First-principles data

With r²SCAN on HSE06 geometries, we obtain for the aluminum–lithium complex (Al_Si–Li_i) in quartz (silica) [P3221] (charge +1, spin 1/2, about C1 symmetry, nucleus: Li with 4 O at 1.93 to 2.00 Å, 1 Al at 2.58 Å and 1 Si at 2.59 Å, part of the defect, 3.8 Å from the atom with the most spin) (remark: HSE06, which gave the structure, may spread the hole too far) an isotropic ⁷Li hyperfine coupling a of -0.60 MHz, an axial ⁷Li hyperfine coupling b (A∥ = a + 2b) of 0.50 MHz, a quadrupole coupling eQVzz/h of ⁷Li of 0.10 MHz and a net spin on the atom (in its Voronoi cell) of 0.000 electrons. Calculations on the lithium–zirconium complex (Li_Ga–Zr_Ga) in monoclinic gallium oxide (charge 0, spin 1/2, on the Ga site with 4 O at a mean 1.84 Å and the Ga site with 6 O at a mean 2.00 Å, about C1 symmetry, nucleus: Li with 4 O at 1.86 to 1.94 Å, part of the defect, 1.94 Å from the atom with the most spin) with DD-PBE0 on HSE06 geometries yield an isotropic ⁷Li hyperfine coupling a of -3.00 MHz, an axial ⁷Li hyperfine coupling b (A∥ = a + 2b) of 2.90 MHz, a quadrupole coupling eQVzz/h of ⁷Li of -0.16 MHz and a net spin on the atom (in its Voronoi cell) of -0.003 electrons. Calculations on the aluminum–lithium complex (Al_Ga–Li_Ga) in α-gallium nitride (charge 0, spin 1, about C1 symmetry, nucleus: Li with 4 N at 1.92 to 2.32 Å, part of the defect, 2.27 Å from the atom with the most spin) with PBEsol on HSE06 geometries yield an isotropic ⁷Li hyperfine coupling a of -4.93 MHz, an axial ⁷Li hyperfine coupling b (A∥ = a + 2b) of -0.70 MHz, a quadrupole coupling eQVzz/h of ⁷Li of 0.32 MHz and a net spin on the atom (in its Voronoi cell) of 0.038 electrons. Calculations on the lithium–oxygen complex (Li_Al–O_N) in wurtzite aluminum nitride (charge +1, spin 1, about Cs symmetry, nucleus: Li with 1 O at 1.94 Å and 3 N at 1.98 to 2.17 Å, part of the defect, 2.17 Å from the atom with the most spin) with HSE06 yield an isotropic ⁷Li hyperfine coupling a of -1.20 MHz, an axial ⁷Li hyperfine coupling b (A∥ = a + 2b) of -1.72 MHz, a quadrupole coupling eQVzz/h of ⁷Li of 0.22 MHz, a field-gradient asymmetry η of 0.79, a net spin on the atom (in its Voronoi cell) of 0.079 electrons and a net p spin on the atom (in its PAW sphere) of 0.010 electrons.